First-principles data

## ScF3(100) at its fivefold site, ligand transfer F* + AlCl(CH3)2 → Cl* + AlF(CH3)2, which hands Cl to a top Sc atom (originally bonded to 5 F; already with 1 Cl in place of as many F), 1.62 nm² cell
RPBE//r²SCAN+rVV10 results
remark: r2SCAN+rVV10 missed its lab check on barriers; a higher saddle may lie on the way; a lower path may exist; a more strongly bound state lies off this path; other bonds change too; the saddle covers only part of the step; the saddle may be that of another motion
overall barrier including desorption (largest rise from any state to a later one): 1.77 eV